Calculated properties

We ran PBEsol on TiTa3Si2 (Fmm2) (+1.5% biaxial (001) strain at constant perpendicular cell length) (remark: without LO-TO splitting) and found that its top optical phonon is 416 cm-1.

We ran LDA on MAX-phase Ti2AlN (biaxial ε∥ = +1%, (0001) plane) (remark: without LO-TO splitting) and found that its top optical phonon is 621 cm-1.

We ran MACE-MPA-0 (machine-learned potential) on Sc3Te2Se (P-3m1) (-4.5% [0001] uniaxial strain) (remark: without LO-TO splitting) and found that its top optical phonon is 197 cm-1.

When Ca2CrO4 (I4/mmm) is calculated with SevenNet-l3i5 (machine-learned potential) (remark: without LO-TO splitting), the top optical phonon is 526 cm-1.

When BeCd2Zn2Te5 (R3m) is calculated with PET-OMat-S (machine-learned potential) (remark: without LO-TO splitting), the top optical phonon is 462 cm-1.

When Rb2AcBiS4 (P2/m) (pressurized to 4 GPa) is calculated with HSE06 (remark: without LO-TO splitting), the top optical phonon is 277 cm-1.

We ran HSE06 on ordered In0.5Al0.5Sb0.25As0.75 (P-4m2) (+0.75% [001] uniaxial strain) (remark: without LO-TO splitting) and found that its top optical phonon is 358 cm-1.

We ran PET-OMat-S (machine-learned potential) on BaIn2Ga2 (I4/mmm) (remark: without LO-TO splitting) and found that its top optical phonon is 188 cm-1.

When ordered In0.75Al0.25As0.75Sb0.25 (Pmm2) (pressurized to 1 GPa) is calculated with PBEsol (remark: without LO-TO splitting), the top optical phonon is 338 cm-1.

When MgZr2Ga (P4/mmm) is calculated with PET-MAD-S 1.6 (machine-learned potential) (remark: without LO-TO splitting), the top optical phonon is 309 cm-1.

We ran PBEsol on Ti4ZnC2P (P-6m2) (remark: without LO-TO splitting) and found that its top optical phonon is 621 cm-1.

We ran PET-OMAD-S (machine-learned potential) on Ta2Si (I4/mcm) (biaxial ε∥ = -2.4%, (110) plane) (remark: without LO-TO splitting) and found that its top optical phonon is 453 cm-1.

When ordered In0.8Ga0.2As0.8Sb0.2 (R3m) is calculated with PET-MAD-S 1.6 (machine-learned potential) (remark: without LO-TO splitting), the top optical phonon is 250 cm-1.

We ran PBEsol on Cu2OSe (I-42d) (remark: without LO-TO splitting) and found that its top optical phonon is 471 cm-1.

We ran PBEsol on CsBC (P-6m2) (remark: without LO-TO splitting) and found that its top optical phonon is 747 cm-1.

When Zr2Sn (I4/mcm) is calculated with PBEsol (remark: without LO-TO splitting), the top optical phonon is 258 cm-1.

When Zr2Sn2PtS10 (P-3m1) (at 0.5 GPa) is calculated with r²SCAN+D3(BJ) (remark: without LO-TO splitting), the top optical phonon is 370 cm-1.

When NaRa2O6Br (Fm-3m) (cell parameters taken from NaRa2O6I) is calculated with r²SCAN (remark: without LO-TO splitting), the top optical phonon is 604 cm-1.

We ran HSE06 on FeGeN2 (P63/mmc) (remark: without LO-TO splitting) and found that its top optical phonon is 783 cm-1.

When MoNb2W3 (P4/mmm) is calculated with PET-MAD-S 1.6 (machine-learned potential) (remark: without LO-TO splitting), the top optical phonon is 223 cm-1.

When GeBi2STe3 (R3m) is calculated with r²SCAN+rVV10 (remark: without LO-TO splitting), the top optical phonon is 209 cm-1.

When rock-salt InTe is calculated with r²SCAN (remark: without LO-TO splitting), the top optical phonon is 81 cm-1.

When Li2MgZnN2 (R3m) (+1.5% shear strain between [11-20] and [1-100]) is calculated with r²SCAN (remark: without LO-TO splitting), the top optical phonon is 567 cm-1.

When ZrHf2SSe5 (P3m1) (-1% [11-20] uniaxial strain) is calculated with r²SCAN+rVV10 (remark: without LO-TO splitting), the top optical phonon is 322 cm-1.